DFT results

Task: estimate the PBE result for an isolated sheet of tungsten disulphide.
Answer: lattice parameter a 3.186 Å, mean nearest-neighbor separation 2.420 Å, distance between the outermost atomic planes 3.145 Å and average distance between W and its 6 nearest neighbours 2.420 Å